Computed values

Calculations on La4TeSe2S5 (P1) with GGA-PBEsol yield an energy of mixing from La4Se3S5 and La4Te3S5 in the P1 structure of 34.13 meV/atom.